With optB88-vdW, we obtain for octafluorocyclobutane adsorbed on bare C54-TiSi2(001) (associative (non-dissociative) adsorption at 0.64 nm⁻²) (remark: the thin slab distorts; the surface is metastable, as it has a lower form; at best metastable, as a reacted form is lower in r2SCAN+rVV10) a shortest bond from adsorbate F to surface Ti of 2.46 angstrom. With r2SCAN+rVV10, we obtain for atomic F adsorbed on TiN(111), with a full layer of F in the places of the next N (adsorbate loading of 1.08 per nm²) (remark: an idealized termination; a bond of the surface opens) a shortest bond from adsorbate F to surface Ti of 2.01 angstrom. With rev-vdW-DF2, we obtain for HF adsorbate on a clean TiC(100) substrate (associative (non-dissociative) adsorption at 0.82 nm⁻²) (remark: at best metastable, as a reacted form is lower in r2SCAN+rVV10) a shortest bond from adsorbate F to surface Ti of 2.39 angstrom. With r2SCAN+rVV10, we obtain for XeF2 adsorbed on bare anatase TiO2(101) (coverage 0.86 per nm², intact) (remark: at best metastable, as a reacted form is lower in r2SCAN+rVV10) a shortest bond from adsorbate F to surface Ti of 2.17 angstrom and a largest Δd(Xe-F) on adsorption of 0.081 angstrom. Calculations on hexafluorobutadiene adsorbed on bare Ti(0001) (associative (non-dissociative) adsorption at 0.84 nm⁻²) with vdW-DF2 (remark: at best metastable, as a reacted form is lower in r2SCAN+rVV10) yield a shortest bond from adsorbate F to surface Ti of 2.29 angstrom.